Simulation summary

According to r2SCAN meta-GGA, 1L-NbOBr$_2$ in the NbOI$_2$-type phase (at +4% strain along the metal-oxygen chain axis with the other axis held, uniform polarization reversal at fixed lattice) (remark: not checked against measurements) has a switching barrier of 208.48 meV per 8-atom cell.

According to DFT (PBEsol), 1L-NbOCl$_2$ in the NbOI$_2$-type phase (at +2% strain along the halogen-bridged axis with the other axis held, uniform polarization reversal at fixed lattice) (remark: not checked against measurements) has a switching barrier of 17.63 meV per 8-atom cell.